Simulation summary

1. CuIr2Sc3 (P4/mmm): HSE (remark: without LO-TO splitting) highest phonon wavenumber at q = 0 (without LO–TO splitting) 340 1/cm
2. L10 CuAu, -2.4% uniaxial strain along [001]: PET-OMat-S (machine-learned potential) (remark: without LO-TO splitting) highest phonon wavenumber at q = 0 (without LO–TO splitting) 188 1/cm
3. InGa3PSb3 (P3m1), -1% uniaxial strain along [1-100]: PET-OMAD-S (machine-learned potential) (remark: without LO-TO splitting) highest phonon wavenumber at q = 0 (without LO–TO splitting) 304 1/cm
4. La3CdO (Pm-3m): vdW-DF2 (remark: without LO-TO splitting) highest phonon wavenumber at q = 0 (without LO–TO splitting) 307 1/cm
5. TeS2 (tellurium disulfide) (R-3m), -2% biaxial strain in the (0001) plane: rVV10 (remark: without LO-TO splitting) highest phonon wavenumber at q = 0 (without LO–TO splitting) 289 1/cm
6. Ti4TaV3Mn2 (Amm2), +3% uniaxial strain along [100], other dimensions held: GGA-PBEsol (remark: without LO-TO splitting) highest phonon wavenumber at q = 0 (without LO–TO splitting) 304 1/cm
7. Ag2Ba2SeTeF2 (P4mm): PET-MAD-S 1.6 (machine-learned potential) (remark: without LO-TO splitting) highest phonon wavenumber at q = 0 (without LO–TO splitting) 254 1/cm
8. CoIrNb (P6_3/mmc), at 8 GPa: r²SCAN (remark: without LO-TO splitting) highest phonon wavenumber at q = 0 (without LO–TO splitting) 263 1/cm
9. AlGa4As3Sb2 (R3m): r²SCAN (remark: without LO-TO splitting) highest phonon wavenumber at q = 0 (without LO–TO splitting) 363 1/cm
10. Al4Ir5Hf (P4/mmm): SevenNet-0 (machine-learned potential) (remark: without LO-TO splitting) highest phonon wavenumber at q = 0 (without LO–TO splitting) 382 1/cm
11. V2TaHfC4 (Cmmm): SevenNet-l3i5 (machine-learned potential) (remark: without LO-TO splitting) highest phonon wavenumber at q = 0 (without LO–TO splitting) 783 1/cm
12. Zn2Ni3CoSc6 (I4mm), +1.6% biaxial strain in the (001) plane, other dimensions held: r²SCAN (remark: without LO-TO splitting) highest phonon wavenumber at q = 0 (without LO–TO splitting) 269 1/cm